First-principles data

With PBE, we obtain for LiAgBe2P2 (P4mm) a mixing enthalpy with respect to P4/nmm LiBeP and P4/nmm AgBeP of -9.740 meV atom⁻¹.